Computed values

Compound & Symmetry & Method & Result \\
\hline
ScCo$_{3}$C & Pm$\bar{3}$m & GGA-PBEsol & energy of formation -0.36 eV/atom \\
Zr$_{2}$B$_{2}$Bi & P$\bar{6}$m2 & r²SCAN & energy of formation -0.69 eV/atom \\
AcCoO$_{3}$ & Imma & r2SCAN+U & largest atomic moment 2.03 μB; magnetisation 0.39 T; size of the spin polarisation at Fermi level 100 %; lead of parallel spins over the best other order 45 meV per magnetic atom \\
Li$_{6}$PdBr$_{8}$ & Pmmm & r²SCAN & volume 23.0 Å³/atom \\
RbNaFe$_{2}$O$_{4}$ & P2$_{1}$ & r²SCAN & net moment 0.00 μB/atom \\
TlNiCoS$_{2}$ & I$\bar{4}$m2 & r²SCAN & largest atomic moment 1.97 μB; magnetisation 0.00 T; size of the spin polarisation at Fermi level 0.0 %; lead of parallel spins over the best other order -5 meV per magnetic atom \\
Cs$_{2}$AgTaS$_{4}$ & Fddd & HSEsol & calculated band gap 3.47 eV \\
MgLuO2F & No. 194 & HSE & calculated band gap 5.22 eV \\